First-principles data

| Compound | Symmetry | Functional | Compression modulus [GPa] |
|---|---|---|---|
| NbV2Au2 | I4/mmm | r2SCAN | 147 |
| Y3Fe8Co | R-3m | r2SCAN | 114 |
| Mg4Pd2Sn5 | P2/m | r2SCAN | 60 |
| Tl2Ra3O5Cl2 | I4/mmm | r2SCAN | 65 |
| Cu2GaAlSe2S2 | C2 | r2SCAN | 78 |
| La7Hf | Fm-3m | r2SCAN | 28 |
| Bi2SbSe3 | P-3m1 | r2SCAN+rVV10 | 35 |
| Ba2Mg2As3 | C2/m | r2SCAN+rVV10 | 47 |
| Ca2AuZnN | P21/m | r2SCAN | 62 |
| CaNi2RuO6 | R3 | r2SCAN+U | 153 |
| LaPtGa2Al4 | P4/mmm | r2SCAN | 101 |
| rocksalt LuTe | Fm-3m | r2SCAN+rVV10 | 75 |
| VRhIrZn | Pmm2 | r2SCAN | 234 |
| Cu5ZnP | P4/mmm | r2SCAN | 138 |
| YCuOTe | P4/nmm | r2SCAN | 82 |
| HfTi3Fe2 | P4/mmm | r2SCAN | 108 |